First-principles data

DFT (r2SCAN) predicts that a (100)-oriented surface of Co<sub>4</sub>TiMg (#216) (top layer half a plane of Mg, then 2 Co) has a direction-averaged surface stress (tensile positive) of 2.2 N/m.
r2SCAN+rVV10 predicts that a (010)-oriented surface of Cd<sub>4</sub>TeSe<sub>3</sub> (#25) (top layer CdSe, then CdSe and CdSe, from the bulk band edges) has an IP of 5.68 eV.
r2SCAN with HSE06 band edges predicts that a N vacancy (V<sub>N</sub>) in β-NaFeO2-type magnesium silicon nitride (4a (0.11, 0.16, 0.42)) has an unpaired-spin count for q = +3 of 0.00, an unpaired-spin count for q = +2 of 1, an unpaired-spin count for q = +1 of 0.00, an unpaired-spin count for q = 0 of 1, an unpaired-spin count for q = -1 of 0.00 and an unpaired-spin count for q = -2 of 1.
r2SCAN with HSE06 band edges predicts that Ge vacancy in BaRh2Ge4S6 (Pbca) (site 8c at 0.08 0.62 0.92, in the growth that favours it most) (remark: further charges may be stable) has an energy of defect formation with the Fermi level at the gap centre of 1.46 eV.
r2SCAN+rVV10 gives the (001) surface of V2S (P4/nmm) (ending in S over V) a change in distance of the outermost S atoms from the slab midplane on relaxation of 0.02 angstrom.
hybrid DFT (HSE06) predicts that the C-Sr pair (C<sub>O</sub>–Sr<sub>Zr</sub>) in monoclinic zirconia (#14) (remark: the host may rearrange around Sr_Zr(0)) has a pair binding energy for neutral defects (> 0 is attractive) of 4.75 eV.
r2SCAN+rVV10 with HSE06 band edges predicts that F on O's site in CaB5O8(OH)·H2O (P21/c) (site 4e at 0.21 0.07 0.07, in the growth that favours it most) has an energy of defect formation with the Fermi level at the gap centre of 2.03 eV.
DFT (r2SCAN) predicts that a neutral Sr vacancy in SrAg2Si2 (I4/mmm) (Sr-rich) has a formation energy without structural relaxation of 4.07 eV and a change in net magnetic moment of 0.0 μ_B.
hybrid DFT (HSE06) gives a randomly substituted solid solution of Ti<sub>x</sub>Hf<sub>1−x</sub>O<sub>2</sub> (x = 0.625) (#61) a theoretical energy gap including spin-orbit interaction of 4.21 eV and a theoretical bowing parameter b of the energy gap of 2.04 eV.
r2SCAN+rVV10 gives Cd3SnBr8 (R-3m) a Cd–Br nearest-neighbor distance of 2.79 angstrom and a Sn–Br nearest-neighbor distance of 2.95 angstrom.
r2SCAN+rVV10 predicts that Ba2CuGe (R3m) has a formation enthalpy of -0.40 eV atom⁻¹.
DFT (r2SCAN) gives phosphorus dissolved at low concentration in Ti<sub>7</sub>AlN<sub>8</sub> (#225) (remark: it replaces N) an E<sub>sol</sub> at the solubility limit of 2.77 eV and a solute misfit volume of 11.9 Å³ per solute atom.
r2SCAN with HSE06 band edges gives Mg on Cu's site in CaCu2S2 (P-3m1) (in the growth that favours it most) an energy of defect formation with the Fermi level at the gap centre of 1.56 eV.
DFT (r2SCAN) predicts that the (001) surface of BaSn (Cmcm) (ending in BaSn over BaSn) has a direction-averaged surface stress (tensile positive) of 1.0 N/m.
r2SCAN+rVV10 with HSE06 band edges gives O'-form phosphorus pentoxide (remark: only lower bounds) a p-type pinning energy E<sub>pin</sub>(p) − E<sub>VBM</sub> of 0.97 eV.
r2SCAN+rVV10 with HSE06 band edges predicts that a P vacancy (V<sub>P</sub>) in Al<sub>4</sub>P<sub>6</sub>S<sub>18</sub> (#5) (Wyck. 4c, x/a = 0.19, y/b = 0.19, z/c = 0.17) (remark: further charges may be stable) has a full width at half maximum of the emission band at 300 K for hole capture at charge 0 of 0.52 eV.